Computed values

With r2SCAN+rVV10, we obtain for the (11-20) surface of ZnInAsSe in R3m an ionization energy of 5.41 eV.
With r2SCAN+rVV10, we obtain for the (100) surface of BeZr4Ta2Br12 in P-1 an ionization energy of 4.03 eV.
With DFT-r2SCAN, we obtain for the (011) surface plane of Zn3B2O6 in #58 an ionization energy of 6.44 eV.
With DFT-r2SCAN, we obtain for the (20-1) surface plane of brannerite-type Ti2ThO6 an ionization energy of 7.52 eV.
With DFT-r2SCAN, we obtain for the (0001) surface plane of Ga2Zn8O11 in #164 an ionization energy of 4.99 eV.
Calculations on the (100) surface plane of Cd2MgSe3 in #36 with r2SCAN+rVV10 yield an ionization energy of 6.37 eV.
Calculations on the (0001) surface plane of DyTlTe2 in #166 with r2SCAN+rVV10 (remark: 4f levels left out) yield an ionization energy of 3.86 eV.
Calculations on the (101) surface plane of TiBa3O5 in #130 with DFT-r2SCAN yield an ionization energy of 4.18 eV.
Calculations on the (100) surface of Cs2HfW3O12 in P4332 with DFT-r2SCAN yield an ionization energy of 6.72 eV.
With DFT-r2SCAN, we obtain for the (0001) surface plane of MoSi2P4 in #160 an ionization energy of 5.58 eV.
Calculations on the (010) surface plane of InCuIr2Hf3Sb2 in #44 with DFT-r2SCAN yield an ionization energy of 4.05 eV.
With DFT-r2SCAN, we obtain for the (0001) surface of Sr2Th3Si3C in P63/mcm an ionization energy of 2.54 eV.